DFT results

## NbNi2 in Immm
LDA+SOC results
density of states within about 0.2 eV of the Fermi level: 0.736 states/eV per atom
mean Fermi velocity: 3.586 10⁵ m/s

## cubic CdBi3N in No. 221
optB88-vdW results
remark: without LO-TO splitting
highest zone-center phonon: 71 cm⁻¹

## rhombohedral KScTe2 in No. 166
r²SCAN+D3(BJ)-ATM results
static dielectric constant: 13.8

## tetragonal NaLi2BrI2 in No. 139, at 2 GPa
r²SCAN+D3(BJ) results
static dielectric constant: 10.2

## triclinic Mg3Hf4Zr2N3 in No. 2
HISS results
calculated band gap: 0.00 eV

## Ta4W4CuRu in Cmmm
hybrid DFT (HSE06) results
density of states within about 0.4 eV of the Fermi level: 0.352 states/eV per atom
highest zone-centre vibration of the computed cell: 222.8 cm⁻¹
energy of mixing from Ta2W2Ru and Ta2W2Cu in the I4/mmm structure: 4.924 meV/atom

## MnWB4 in Immm
DFT (r2SCAN) results
remark: doubtful
volume: 8.5 Å³ per atom

## Zr2Cu2GeSiAs2 in P-4m2
MN12-SX results
density of states within about 0.2 eV of the Fermi level: 0.091 states/eV per atom